Computed values

Compound; Theory; dTS(C-H), breaking bond [Å]; TS H···O distance (bond formation) [Å]; Absolute value of the transition-state imaginary frequency, frozen slab [cm⁻¹]; net Bader charge on the adsorbate in the activated complex [e]; ZPE correction to Ea,fwd [eV]
the reaction CH3C(O)2CHC(CH3)O* + O* → CH3C(O)2CHC(CH2)O* + OH* on Rh(211); rev-vdW-DF2; 1.43; 1.20; 1204; -1.83; -0.10
*CH3C(CH3)N + *O → *CH3C(CH2)N + *OH on Mo(321); rev-vdW-DF2; 1.40; 1.22; 1350; -2.02; -0.16